First-principles data

compound	case	theory	remark	O 1s XPS binding energy referred to the vacuum level of the surface before adsorption and calibrated to a single measured peak [eV]	O 1s BE shift from the substrate signal [eV]	initial-state contribution to the substrate-referenced oxygen 1s binding-energy shift [eV]	core-hole screening contribution to the O 1s BE shift relative to the substrate signal [eV]
dried amorphous SiO2, with strained, exposed Si and 1.4 free OH per nm²	surface O atom (bonded to Si, and to C of the adsorbate; 0.2 Å below the adsorbate-free surface's top heavy atom) beside reacted MeCHO (inserted into a surface Si-O bond), coverage 0.69 per nm²	r²SCAN ΔSCF on r²SCAN+rVV10 geometries	its lab check passed, but had no case like this; one small patch, and a learned potential made the glass; the surface is metastable, as it has a lower form; other products may be lower	538.13	-0.04	-0.11	0.07